Formula & Method & Work of separation [J/m²] & Shortest distance across [Å] & Interface dipole [eV] \\
\hline
NaLuS2(0001) on KLuS2(0001) & r²SCAN+rVV10 & 1.34 & 2.98 & 1.54 \\